DFT results

At the SevenNet-l3i5+D3(BJ) (machine-learned potential) level, ScBi$_3$Sb$_2$Te$_9$ in P3m1, #156 (remark: without LO-TO splitting) shows a highest zone-center phonon frequency of 217 cm-1.